Calculated properties

Crystal; System; Method; Remark; Result
charge-compensated La/Ce co-doped polar orthorhombic ZrO2 (Pca2_1) with La on 6.25% and Ce on 3.12% of cation sites and vacancies on 1.56% of O sites; stress-free, Zr29La2CeO63 SQS supercell, one configuration; r²SCAN+rVV10; -; "mean Born effective charge of La 4.31 e; mean Born effective charge of Zr 5.37 e; mean Born effective charge of Ce 5.48 e; mean Born effective charge of O -2.70 e"
tetragonal (P42/nmc) HfO2 with La on 6.25% of the cation sites and Nb on 6.25% of the cation sites; clamped to the polar phase's (001) plane at 0% biaxial strain, in its own lowest orientation, one quasi-random Hf28La2Nb2O64 cell; r²SCAN+rVV10; the tetragonal cell is distorted, and is tetragonal only on average; "mean Born effective charge of La 4.26 e; mean Born effective charge of Hf 5.28 e; mean Born effective charge of Nb 6.08 e; mean Born effective charge of O -2.63 e"
P21/c HfO2 co-doped with 12.5% La and 6.25% Ce on the cation sublattice, charge-compensated by vacancies on 3.12% of O sites; stress-free, Hf26La4Ce2O62 SQS supercell, one configuration; r²SCAN+rVV10; -; "mean Born effective charge of La 4.28 e; mean Born effective charge of Hf 5.13 e; mean Born effective charge of Ce 5.33 e; mean Born effective charge of O -2.60 e"
Pca2₁ ZrO2 with 6.25% La on cation sites and compensating vacancies on 1.56% of O sites, dopants filling adjacent cation planes perpendicular to the b axis in turn; variable-cell relaxation to zero stress, Zr30La2O63 supercell; r²SCAN+rVV10; -; "mean Born effective charge of La 4.30 e; mean Born effective charge of Zr 5.35 e; mean Born effective charge of O -2.69 e"
monoclinic (P21/c) Hf0.5Zr0.5O2 with La on 12.5% of the cation sites and compensating vacancies on 3.12% of the O sites; clamped to the polar phase's (001) plane at +2% biaxial strain, in its own lowest orientation, one quasi-random Hf14Zr14La4O62 cell; r²SCAN+rVV10; -; "mean Born effective charge of La 4.28 e; mean Born effective charge of Hf 5.14 e; mean Born effective charge of Zr 5.20 e; mean Born effective charge of O -2.61 e"
polar Pca2₁ HfO2 containing La on 6.25% of cation sites together with compensating O-site vacancies on 1.56% of O sites; (111) growth plane, 0% biaxial strain, disorder represented by a single quasi-random Hf30La2O63 supercell; r²SCAN+rVV10; -; "mean Born effective charge of La 4.29 e; mean Born effective charge of Hf 5.18 e; mean Born effective charge of O -2.60 e"
tetragonal (P42/nmc) ZrO2 with La on 6.25% of the cation sites, Ge on 3.12% of the cation sites and compensating vacancies on 1.56% of the O sites; stress-free, one quasi-random Zr29La2GeO63 cell; r²SCAN+rVV10; -; "mean Born effective charge of La 4.26 e; mean Born effective charge of Zr 5.40 e; mean Born effective charge of Ge 3.83 e; mean Born effective charge of O -2.68 e"
La-doped monoclinic ZrO2 (P21/c) with 6.25% of cation sites doped, charge-compensating O vacancies on 1.56% of O sites and uncompensated O vacancies on a further 1.56%; stress-free, Zr30La2O62 SQS supercell, one configuration; r²SCAN+rVV10; the gap is narrow, which makes responses unsure; "mean Born effective charge of La 4.03 e; mean Born effective charge of Zr 5.25 e; mean Born effective charge of O -2.67 e"
P42/nmc Hf0.5Zr0.5O2 containing 3.12 cation% La, 3.12 cation% Ga and compensating vacancies on 1.56% of O sites; stress-free, Hf15Zr15LaGaO63 SQS supercell, one configuration; r²SCAN+rVV10; the cell is held, and may deform if free; "mean Born effective charge of La 4.23 e; mean Born effective charge of Hf 5.28 e; mean Born effective charge of Zr 5.35 e; mean Born effective charge of Ga 3.26 e; mean Born effective charge of O -2.65 e"
La-Mo co-doped m-ZrO2 (P21/c), 6.25 cat% La and 3.12 cat% Mo; stress-free, Zr29La2MoO64 SQS supercell, one configuration; r²SCAN+rVV10; -; "mean Born effective charge of La 4.35 e; mean Born effective charge of Zr 5.34 e; mean Born effective charge of Mo 6.34 e; mean Born effective charge of O -2.65 e"
La-doped m-Hf0.5Zr0.5O2 (P21/c), 6.25 cat% La, with 1.56% compensating O vacancies; in-plane cell vectors of the polar phase's (001) plane scaled by -2% biaxial strain, own orientation of lowest energy, one special quasi-random Hf15Zr15La2O63 cell; r²SCAN+rVV10; -; "mean Born effective charge of La 4.34 e; mean Born effective charge of Hf 5.17 e; mean Born effective charge of Zr 5.24 e; mean Born effective charge of O -2.62 e"
P21/c-phase ZrO2 with 6.25% of the cation sites taken by La and 3.12% of the anion sites taken by F; stress-free, Zr30La2O62F2 SQS supercell, one configuration; r²SCAN+rVV10; -; "mean Born effective charge of La 4.34 e; mean Born effective charge of Zr 5.28 e; mean Born effective charge of O -2.64 e; mean Born effective charge of F -1.57 e"